Calculated properties

1. YTiSbO6 (space group P312): DFT-r2SCAN root-mean-square displacement of yttrium along the c axis at 298 K 0.063 Å, root-mean-square displacement of yttrium perpendicular to the c axis at 298 K 0.076 Å, root-mean-square displacement of titanium along the c axis at 298 K 0.086 Å, root-mean-square displacement of titanium perpendicular to the c axis at 298 K 0.062 Å, root-mean-square displacement of antimony along the c axis at 298 K 0.067 Å, root-mean-square displacement of antimony perpendicular to the c axis at 298 K 0.056 Å
2. monoclinic Tl$_{2}$Nb$_{3}$Br$_{9}$ (thallium niobium bromide) (space group C2/m, #12): r2SCAN+rVV10 u$_{rms}$(Tl) along a at 298 K 0.179 Å, RMS atomic displacement (Tl, b axis, 298 K) 0.191 Å, root-mean-square displacement of thallium along the c axis at 298 K 0.192 Å, u$_{rms}$(Nb) along a at 298 K 0.115 Å, RMS atomic displacement (Nb, b axis, 298 K) 0.120 Å, root-mean-square displacement of niobium along the c axis at 298 K 0.115 Å